Simulation summary

GGA-PBEsol run on NpOSe (space group P4/nmm), Se-site Cl (ClSe), 1-in-8 replacement finished: lattice constant a = 3.832 Å, lattice constant c = 6.849 Å, mean distance from the doped site to its 13 nearest neighbours = 3.119 Å, change in volume per atom = 0.328 %
r²SCAN run on In2Sc2YN5 (space group R3m) finished: lattice constant a = 3.300 Å, lattice constant c = 39.99 Å
r²SCAN run on Cu2GeSTe2 (space group Imm2) finished: lattice constant a = 4.182 Å, lattice constant b = 12.25 Å, lattice constant c = 5.567 Å, density = 5.671 g/cm³, mean distance to the nearest neighbour = 2.386 Å, shortest distance between two atoms = 2.263 Å
r²SCAN run on Rb3KZn2Sn2 (space group Pm), Cs substituting for Rb (site 3 of 3), 1 in 12 finished: lattice constant a = 6.797 Å, lattice constant b = 6.627 Å, lattice constant c = 7.230 Å, mean distance from the doped site to its 15 nearest neighbours = 4.107 Å, change in volume per atom = 0.702 %
r²SCAN run on RuMn4W (space group F-43m), W-site Ti (TiW), 1-in-4 replacement finished: lattice constant a = 6.574 Å, mean distance from the doped site to its 16 nearest neighbours = 2.767 Å, change in volume per atom = 0.183 %
r²SCAN run on In6AlSb7 (space group Imm2) finished: lattice constant a = 4.598 Å, lattice constant b = 32.17 Å, lattice constant c = 6.494 Å
r²SCAN run on ZnCoBa2N (space group P4/mmm), Zn-site Al (AlZn), 1-in-6 replacement finished: lattice constant a = 5.822 Å, lattice constant c = 3.518 Å, mean distance from the doped site to its 10 nearest neighbours = 3.400 Å, change in volume per atom = 0.783 %
r²SCAN run on Al4Ga4N7As (space group Cm), Al-site Hg (HgAl) (site 3 of 4), 25% Hg-doped finished: lattice constant a = 24.69 Å, lattice constant b = 3.189 Å, lattice constant c = 5.813 Å, mean distance from the doped site to its 3 nearest neighbours = 2.286 Å, change in volume per atom = 13.46 %
r²SCAN run on TlLu3C (space group Pm-3m), Lu-site La (LaLu), 1-in-24 replacement finished: lattice constant a = 4.775 Å, mean distance from the doped site to its 2 nearest neighbours = 2.505 Å, change in volume per atom = 1.573 %
r²SCAN run on In5Ga3As3Sb5 (space group Cm), Te substituting for As (site 1 of 3), 1 in 6 finished: lattice constant a = 29.10 Å, lattice constant b = 4.468 Å, lattice constant c = 7.661 Å, mean distance from the doped site to its 4 nearest neighbours = 2.826 Å, change in volume per atom = 2.311 %
r²SCAN run on Cu3Au-type Pt3Ti, Ti-site Y (YTi), 1-in-8 replacement finished: lattice constant a = 3.943 Å, mean distance from the doped site to its 12 nearest neighbours = 2.866 Å, change in volume per atom = 1.698 %
r²SCAN run on Si2CN4 (space group Pc), Si-site Pd (PdSi), 1-in-8 replacement finished: lattice constant a = 7.158 Å, lattice constant b = 5.476 Å, lattice constant c = 4.877 Å, change in volume per atom = -1.983 %
r²SCAN run on Pd4Zr3 (space group R-3), Pd-site Cu (CuPd) (site 2 of 3), 1-in-16 replacement finished: lattice constant a = 12.59 Å, lattice constant c = 5.517 Å, mean distance from the doped site to its 8 nearest neighbours = 2.874 Å, change in volume per atom = -0.113 %
r2SCAN+D3(BJ) run on Zr2Hf3S5Se5 (space group P3m1) finished: lattice constant a = 3.699 Å, lattice constant c = 30.13 Å
r²SCAN run on Ga2InCa5 (space group I4/mcm), Ga-site Zn (ZnGa), 25% Zn-doped finished: lattice constant a = 8.087 Å, lattice constant c = 14.87 Å, mean distance from the doped site to its nearest neighbour = 2.462 Å, change in volume per atom = -0.040 %
r²SCAN run on Cu2GeSe3 (copper germanium selenide) (space group Cmc2_1) finished: lattice constant a = 11.72 Å, lattice constant b = 6.790 Å, lattice constant c = 6.499 Å
r²SCAN run on CuHg2GaTe4 (space group I-42m) finished: lattice constant a = 6.261 Å, lattice constant c = 12.74 Å
r²SCAN run on ZnAg5Sb (space group P4/mmm) finished: lattice constant a = 4.090 Å, lattice constant c = 8.045 Å
r²SCAN run on Cr5Te6Se2 (space group C2/m) finished: lattice constant a = 12.36 Å, lattice constant b = 7.805 Å, lattice constant c = 8.994 Å
r²SCAN run on MgSrSe2 (space group R-3m), Sr-site La (LaSr), 1-in-7 replacement finished: lattice constant a = 4.141 Å, lattice constant c = 20.38 Å, mean distance from the doped site to its 6 nearest neighbours = 3.037 Å, change in volume per atom = -0.637 %
r²SCAN run on In3Zn4La2Mg (space group C222), In-site Au (AuIn) (4-fold site), 1-in-9 replacement finished: lattice constant a = 6.326 Å, lattice constant b = 6.325 Å, lattice constant c = 11.29 Å, mean distance from the doped site to its 4 nearest neighbours = 2.629 Å, change in volume per atom = -0.851 %
r²SCAN run on AgPdZr (space group P4/nmm), Zr-site Hf (HfZr), 1-in-8 replacement finished: lattice constant a = 3.399 Å, lattice constant c = 9.446 Å, mean distance from the doped site to its 14 nearest neighbours = 3.111 Å, change in volume per atom = -0.265 %
r²SCAN run on SrGa2S4 (strontium gallium sulfide) (space group Cccm), Sr-site La (LaSr), 1-in-4 replacement finished: lattice constant a = 6.040 Å, lattice constant b = 10.44 Å, lattice constant c = 10.49 Å, mean distance from the doped site to its 8 nearest neighbours = 3.062 Å, change in volume per atom = -1.027 %
r²SCAN run on Ag2TeSe4 (space group Pbam), Se-site Sb (SbSe) (2-fold site), 1-in-16 replacement (remark: doubtful: the cells may differ in a second way, such as a distortion that only some of them made, so their differences needn't come from the stated change) finished: lattice constant a = 6.156 Å, lattice constant b = 14.68 Å, lattice constant c = 3.943 Å, change in volume per atom = 1.417 %